Simulation summary

formula  case  theory  remark  core-level Al 2p3/2 binding-energy shift (relative to the substrate's own line) [eV]
bare α-Al2O3(0001)  surface Al atom (bonded to 3 O, and to O of the adsorbate; 0.3 Å above the adsorbate-free surface's top heavy atom) beside intact adsorbed acetylacetone (enol), coverage 0.73 per nm²  PBEsol ΔSCF on r2SCAN+rVV10 geometries  at best metastable, as a reacted form is lower  0.03